DFT results

* PdCuSn (I4mm): DFT (r2SCAN) lightness (L*) 80, a* (CIELAB colour) 7, CIELAB yellow-blue coordinate b* 9, chroma (C*ab) 12
* BaSc₂Pt₉ (R3̄m): DFT (r2SCAN) maximum ρλ over the transport axes 24.8 ×10⁻¹⁶ Ω m²